Crystal & Space group & Case & Functional & Remark & Result & observed \\
\hline
SrZrO3 & R-3 & - & PBEsol & without LO-TO splitting & maximum zone-center phonon frequency (no LO-TO splitting) 644 cm-1 & - \\
Nb2Pt & I4/mcm & - & HSE06 & - & computed electronic band gap 0.0 eV & Nb2Pt (P42/mnm): band gap = 0 eV (a metal, no gap) \\
Cd$_2$Sn$_2$As$_2$BiSb & C2, No. 5 & under uniaxial strain of +2.4% in the [100] direction, other dimensions fixed & SevenNet-l3i5+D3(BJ) (machine-learned potential) & - & lowest ω$_{opt}$(Γ) (< 0 if imaginary) 31.52 cm-1 & - \\
BaB$_2$HfO$_6$ & R$\bar{3}$, No. 148 & uniaxial [11$\bar{2}$0] strain of -1% & PBEsol & - & lowest ω$_{opt}$(Γ) (< 0 if imaginary) 72.66 cm-1 & - \\
ZnBiI & Cmcm, No. 63 & - & BEEF-vdW & without LO-TO splitting & maximum zone-center phonon frequency (no LO-TO splitting) 174 cm-1 & - \\
BeHg$_2$Zn$_2$Se$_5$ & I$\bar{4}$m2, No. 119 & under uniaxial strain of +2.4% in the [100] direction, other dimensions fixed & HSE06 & - & computed electronic band gap 1.2 eV & - \\
dicalcium stannate & Pbam, No. 55 & biaxially strained by +1.5% in the (001) plane & HISS & without LO-TO splitting & maximum zone-center phonon frequency (no LO-TO splitting) 651 cm-1 & - \\
V6AlGe & Pm-3 & - & PBEsol & doubtful & magnetic moment 0.1 μB/atom & - \\
Zr3NbSi2C2 & P3m1 & - & PBEsol & - & bulk elastic modulus 176 GPa & - \\
CsAgTe & P$\bar{6}$m2, No. 187 & - & PBEsol & - & harmonic average of the effective mass of holes over crystal directions 0.234 m_0; G$_{VRH}$ 14.76 GPa; E$_{Hill}$ 37.45 GPa; second-order elastic constant C$_{11}$ 65.36 GPa; second-order elastic constant C$_{12}$ 30.74 GPa & - \\
silicon mononitride & Pnnm, No. 58 & - & PBEsol & - & lowest ω$_{opt}$(Γ) (< 0 if imaginary) 78.31 cm-1; average ε$_∞$ 5.351; directionally averaged long-wavelength refractive index 2.313 & SiN (phase not stated): refractive index = 2.2 (at 1550 nm, LPCVD film, nominal composition) \\
α′-Ag3In & Pm-3m & +1.8% shear strain between [110] and [001] & HSE06 & - & lowest ω$_{opt}$(Γ) (< 0 if imaginary) 90.42 cm-1 & - \\